Simulation summary

| compound | symmetry | case | method | result |
|---|---|---|---|---|
| VNbN2 | Pmc21 | - | HSE | calculated bandgap 0.00 eV |
| ZrSSe | P21/m | (100) biaxial strain, ε = +1.5% | GW (G0W0 from PBE) | calculated min. direct gap 1.694 eV |